Simulation summary

hydroxylated α-cristobalite SiO2(101) (single silanols, 4.9 OH/nm²), band of the O-C stretch of CH3 bonded to O (mixed with the Hf-O stretch of O bonded to C and Hf; the highest in wavenumber of 3 such; one mode per cell) at the reacting site before the step O-Hf(OMe)3* → O-HfH(OMe)2* + H2C=O (earlier: Hf(OMe)4 monomer binds at O-H and loses OMe as MeOH), cell covering 1.6 square nanometres by rev-vdW-DF2 (remark: not checked against measurements) -> infrared intensity (per cell, field normal to the surface) 150 km/mol